Simulation summary

the 6H-A phase of Ba3NiSb2O9 (10-11) surface (BaO termination above a half layer of Ni and BaO, from the bulk band edges) was studied in r2SCAN+U, where its ionization potential equals 4.8 eV.
Within HSE06 hybrid DFT, the (310) surface plane of PZT 25/75 (Pb4ZrTi3O12) (I4mm, #107) (a half layer of O termination above Pb2Ti2O2, from the bulk band edges) is found to have an ionization potential of 6.5 eV.
Within r2SCAN+rVV10, the C2H8Cl2CuN4 (11-1) surface (C2/c, #15) (3 N termination above H2N, from the bulk band edges) is found to have an ionization potential of 6.5 eV.
the CdZnTe2 (001) surface (P-4m2, #115) (a half layer of Cd termination above Te, from the bulk band edges) was studied in HSE06 hybrid DFT, where its ionization potential equals 5.3 eV.
Within HSE06 hybrid DFT, the β-Ba3Y(BO3)3 (10-11) surface (a half layer of YO2 termination above 2 O, from the bulk band edges) is found to have an ionization potential of 6.9 eV.
Within r2SCAN+rVV10, the (001) surface plane of hafnium trisulphide (HfS3) (P21/m, #11) (2 S termination above Hf, from the bulk band edges) is found to have an ionization potential of 6.2 eV.
the Sr5Zr3F22 (011) surface (P21212, #18) (2 F termination above F and F, from the bulk band edges) was studied in HSE06 hybrid DFT, where its ionization potential equals 10.0 eV.
Within r2SCAN meta-GGA, the CuAuSe4 (10-1) surface (P21/m, #11) (Se termination above 2 Se, from the bulk band edges) is found to have an ionization potential of 5.2 eV.
the α-tin difluoride (10-1) surface (C2/c, #15) (F termination above F, from the bulk band edges) was studied in r2SCAN meta-GGA, where its ionization potential equals 5.6 eV.
Within HSE06 hybrid DFT, the C14H6K2O18Tb2 (001) surface (P-1, #2) (O termination above O and C, from the bulk band edges) (remark: 4f levels left out) is found to have an ionization potential of 8.0 eV.
The (10-1) surface of Nb15MoO40F (C2) (ending in O over Nb (out of NbO), O, O (out of NbO), Nb (out of NbO), O, O (out of NbO), O, Nb (out of NbO), O, O (out of NbO), O and Nb, from the bulk band edges) was studied in HSE06 hybrid DFT, where its ionization potential equals 7.3 eV.
Within HSE06 hybrid DFT, the CoMnV4O12 (011) surface (P1, #1) (4 O termination above 2 V and 2 O, from the bulk band edges) is found to have an ionization potential of 8.5 eV.
Within HSE06 hybrid DFT, the (100) surface of BaBiO(BO3) (Pnma) (ending in BiO3B over O, from the bulk band edges) is found to have an ionization potential of 7.2 eV.
Within HSE06 hybrid DFT, the monoclinic sodium metathioantimonite (010) surface (Na termination above Sb, from the bulk band edges) is found to have an ionization potential of 4.7 eV.
Within HSE06 hybrid DFT, the CdAl4As4Se (01-120) surface (R3m, #160) (Se termination above CdAl4As4, from the bulk band edges) is found to have an ionization potential of 5.9 eV.
Within HSE06 hybrid DFT, the Mg3CdS4 (210) surface (P-43m, #215) (a half layer of Mg termination above 2 S, from the bulk band edges) is found to have an ionization potential of 7.0 eV.
the HfTeO5 (110) surface (C2/c, #15) (O termination above O and 2 Te, from the bulk band edges) was studied in HSE06 hybrid DFT, where its ionization potential equals 9.2 eV.
Within r2SCAN meta-GGA, the BaGe2F6 (001) surface (C2/c, #15) (F termination above F and F, from the bulk band edges) is found to have an ionization potential of 6.9 eV.
Within HSE06 hybrid DFT, the (111) surface of Bi2O2(SeO4) (Ccce) (ending in O over 2 Bi, from the bulk band edges) is found to have an ionization potential of 7.0 eV.
Within HSE06 hybrid DFT, the (010) surface plane of bismuth orthoniobate (BiNbO4) (Cmc21, #36) (O termination above Bi, from the bulk band edges) is found to have an ionization potential of 7.4 eV.
the Cu10Hg3Zn2Sn5S20 (001) surface (C2, #5) (Hg termination above S, Cu, S, Sn and S, from the bulk band edges) was studied in r2SCAN meta-GGA, where its ionization potential equals 5.7 eV.
Within HSE06 hybrid DFT, the Sr2PdIrO6 (31-1) surface (C2/m, #12) (O termination above O, O and Sr2PdIr, from the bulk band edges) is found to have an ionization potential of 6.2 eV.
Within HSE06 hybrid DFT, the antifluorite magnesium methanide (110) surface (a half layer of Mg2C termination above Mg2C, from the bulk band edges) is found to have an ionization potential of 4.1 eV.
Within HSE06 hybrid DFT, the (11-20) surface plane of magnesium aluminium oxide (MgAl2O4) (P3m1, #156) (a half layer of AlO2 termination above MgAlO2, from the bulk band edges) is found to have an ionization potential of 8.1 eV.